Within DD-PBE0 on HSE06 geometries, an O-site vacancy next to an O-site vacancy in rock-salt MgO (charge +1, spin 1/2, about D2h symmetry) is found to have a spin population summed over all Mg atoms of 0.80 electrons and a spin population summed over all O atoms of 0.20 electrons.
Within hybrid DFT (HSE06), a Mg-for-Si substitution in beta-Si3N4 (P63/m) (charge state 0, S = 1, approximately Cs symmetry) is found to have a spin population summed over all Mg atoms of 0.00 electrons, a spin population summed over all N atoms of 2.00 electrons and a spin population summed over all Si atoms of 0.00 electrons.
A Mg substitutional in diamond cubic Si (spin-1/2 defect with charge -1 in a roughly C_3v configuration) was studied in DD-PBE0 on HSE06 geometries, where its spin population summed over all Mg atoms equals 0.10 electrons and its spin population summed over all Si atoms equals 0.90 electrons.
A Mg-for-Sn substitution in rutile SnO2 (P42/mnm) (-1 charge state, S = 1/2, symmetry close to Cs) was studied in DD-PBE0 on HSE06 geometries, where its spin population summed over all Mg atoms equals 0.00 electrons, its spin population summed over all O atoms equals 1.02 electrons and its spin population summed over all Sn atoms equals -0.01 electrons.
Mg on Ti's site in anatase TiO2 (I41/amd) (charge -1, spin 1/2, about C2v symmetry) was studied in hybrid DFT (HSE06) (remark: this charge is never the stable one), where its spin population summed over all Mg atoms equals 0.00 electrons, its spin population summed over all O atoms equals 1.06 electrons and its spin population summed over all Ti atoms equals -0.06 electrons.
Within DD-PBE0 on HSE06 geometries, a Mg-for-Zn substitution next to a Zn-site vacancy in wurtzite ZnO (P63mc) (+1 charge state, S = 3/2, symmetry close to Cs) is found to have a spin population summed over all Mg atoms of 0.00 electrons, a spin population summed over all O atoms of 2.94 electrons and a spin population summed over all Zn atoms of 0.07 electrons.